{"compound": "monoclinic (P21/c) ZrO2 with N on 3.12% of the anion sites and F on 3.12% of the anion sites", "system": "stress-free, Zr32O60N2F2 cell", "method": "r2SCAN+rVV10", "remark": "not checked against measurements", "smallest pseudocubic lattice constant [Å]": 5.149, "intermediate pseudocubic lattice parameter [Å]": 5.223, "length of the longest pseudocubic cell edge [Å]": 5.312}
{"compound": "tetragonal (P42/nmc) phase of Hf0.5Zr0.5O2 doped with Ni on 9.38% of cation sites, with 4.69% of the O sites vacant for charge compensation", "system": "stress-free, one quasi-random Zr15Hf14Ni3O61 cell", "method": "r²SCAN", "remark": "not checked against measurements; the tetragonal cell is distorted, and is tetragonal only on average", "smallest pseudocubic lattice constant [Å]": 5.065, "intermediate pseudocubic lattice parameter [Å]": 5.068, "length of the longest pseudocubic cell edge [Å]": 5.140}
{"compound": "Ga/Nb co-doped tetragonal Hf0.5Zr0.5O2 (P42/nmc) with 12.5% Ga and 12.5% Nb on the cation sites", "system": "stress-free, one quasi-random Hf12Zr12Ga4Nb4O64 cell", "method": "r2SCAN+rVV10", "remark": "not checked against measurements; the tetragonal cell is distorted, and is tetragonal only on average", "smallest pseudocubic lattice constant [Å]": 5.018, "intermediate pseudocubic lattice parameter [Å]": 5.030, "length of the longest pseudocubic cell edge [Å]": 5.266}
{"compound": "Ce-doped t-ZrO2 (P42/nmc, 6.25% Ce on cation sites)", "system": "clamped to the polar phase's (111) plane at 0% biaxial strain, in its own lowest orientation, one quasi-random Zr30Ce2O64 cell", "method": "DFT-LDA", "remark": "not checked against measurements", "smallest pseudocubic lattice constant [Å]": 5.054, "intermediate pseudocubic lattice parameter [Å]": 5.059, "length of the longest pseudocubic cell edge [Å]": 5.147}
{"compound": "antipolar orthorhombic (Pbca) HfO2 with Pb on 6.25% of the cation sites and compensating vacancies on 3.12% of the O sites", "system": "stress-free, one quasi-random Hf30Pb2O62 cell", "method": "r2SCAN+rVV10", "remark": "not checked against measurements", "smallest pseudocubic lattice constant [Å]": 4.976, "intermediate pseudocubic lattice parameter [Å]": 5.088, "length of the longest pseudocubic cell edge [Å]": 5.246}
{"compound": "Si-doped monoclinic ZrO2 (P21/c) with 6.25% of cation sites doped and uncompensated O vacancies on 1.56% of O sites", "system": "stress-free, one quasi-random Zr30Si2O63 cell", "method": "r2SCAN+rVV10", "remark": "not checked against measurements", "smallest pseudocubic lattice constant [Å]": 5.139, "intermediate pseudocubic lattice parameter [Å]": 5.165, "length of the longest pseudocubic cell edge [Å]": 5.357}
{"compound": "6.25 cat.% La-doped tetragonal Hf0.5Zr0.5O2 (P42/nmc) with 1.56% compensating plus 3.12% uncompensated vacancies on the O sites", "system": "stress-free, one quasi-random Hf15Zr15La2O61 cell", "method": "r2SCAN+rVV10", "remark": "not checked against measurements; the tetragonal cell is distorted, and is tetragonal only on average", "smallest pseudocubic lattice constant [Å]": 5.106, "intermediate pseudocubic lattice parameter [Å]": 5.112, "length of the longest pseudocubic cell edge [Å]": 5.192}
{"compound": "La/W co-doped tetragonal HfO2 (P42/nmc) with 6.25% La and 3.12% W on the cation sites", "system": "stress-free, one quasi-random Hf29La2WO64 cell", "method": "r²SCAN", "remark": "not checked against measurements; the tetragonal cell is distorted, and is tetragonal only on average", "smallest pseudocubic lattice constant [Å]": 5.100, "intermediate pseudocubic lattice parameter [Å]": 5.116, "length of the longest pseudocubic cell edge [Å]": 5.245}
{"compound": "tetragonal (P42/nmc) HfO2 with Al on 6.25% of the cation sites, compensating vacancies on 1.56% of the O sites and uncompensated vacancies on 1.56% of the O sites", "system": "stress-free, one quasi-random Hf30Al2O62 cell", "method": "r2SCAN+rVV10", "remark": "not checked against measurements; the tetragonal cell is distorted, and is tetragonal only on average", "smallest pseudocubic lattice constant [Å]": 5.043, "intermediate pseudocubic lattice parameter [Å]": 5.044, "length of the longest pseudocubic cell edge [Å]": 5.152}
{"compound": "monoclinic (P21/c) HfO2 with Sc on 6.25% of the cation sites and compensating vacancies on 1.56% of the O sites", "system": "clamped to the polar phase's (001) plane at +1% biaxial strain, in its own lowest orientation, one quasi-random Hf30Sc2O63 cell", "method": "GGA-PBEsol", "remark": "not checked against measurements", "smallest pseudocubic lattice constant [Å]": 5.068, "intermediate pseudocubic lattice parameter [Å]": 5.225, "length of the longest pseudocubic cell edge [Å]": 5.273}
{"compound": "centrosymmetric orthorhombic (Pbcn) HfO2 with Be dopants on 3.12% of the metal sites and dopant-compensating vacancies on 1.56% of the O sites", "system": "stress-free, one quasi-random Hf31BeO63 cell", "method": "DFT-LDA", "remark": "not checked against measurements", "smallest pseudocubic lattice constant [Å]": 4.903, "intermediate pseudocubic lattice parameter [Å]": 5.133, "length of the longest pseudocubic cell edge [Å]": 5.606}
{"compound": "Al/Ta co-doped tetragonal HfO2 (P42/nmc) with 6.25% Al and 6.25% Ta on the cation sites", "system": "clamped to the polar phase's (001) plane at -2% biaxial strain, in its own lowest orientation, one quasi-random Hf28Al2Ta2O64 cell", "method": "DFT-LDA", "remark": "not checked against measurements; the tetragonal cell is distorted, and is tetragonal only on average", "smallest pseudocubic lattice constant [Å]": 4.842, "intermediate pseudocubic lattice parameter [Å]": 5.075, "length of the longest pseudocubic cell edge [Å]": 5.183}
{"compound": "monoclinic P21/c ZrO2 with 3.12% cation-site Pb doping and 1.56% of O sites vacant for charge compensation", "system": "stress-free, one quasi-random Zr31PbO63 cell", "method": "DFT-LDA", "remark": "not checked against measurements", "smallest pseudocubic lattice constant [Å]": 5.075, "intermediate pseudocubic lattice parameter [Å]": 5.203, "length of the longest pseudocubic cell edge [Å]": 5.235}
{"compound": "antipolar orthorhombic (Pbca) HfO2 with Al on 6.25% of the cation sites, Ce on 3.12% of the cation sites and compensating vacancies on 1.56% of the O sites", "system": "stress-free, one quasi-random Hf29Al2CeO63 cell", "method": "GGA-PBEsol", "remark": "not checked against measurements", "smallest pseudocubic lattice constant [Å]": 4.995, "intermediate pseudocubic lattice parameter [Å]": 5.032, "length of the longest pseudocubic cell edge [Å]": 5.198}
{"compound": "orthorhombic Pbca (antipolar) ZrO2 doped with Si at a 3.12% cation-site fraction and made O-deficient by uncompensated vacancies on 3.12% of O sites", "system": "stress-free, one quasi-random Zr31SiO62 cell", "method": "GGA-PBEsol", "remark": "not checked against measurements", "smallest pseudocubic lattice constant [Å]": 5.007, "intermediate pseudocubic lattice parameter [Å]": 5.079, "length of the longest pseudocubic cell edge [Å]": 5.248}
{"compound": "P42/nmc-phase Hf0.5Zr0.5O2 with 6.25% Si cation substitution and uncompensated vacancies on 3.12% of the O sites", "system": "stress-free, one quasi-random Hf15Zr15Si2O62 cell", "method": "GGA-PBEsol", "remark": "not checked against measurements; the tetragonal cell is distorted, and is tetragonal only on average", "smallest pseudocubic lattice constant [Å]": 5.044, "intermediate pseudocubic lattice parameter [Å]": 5.054, "length of the longest pseudocubic cell edge [Å]": 5.172}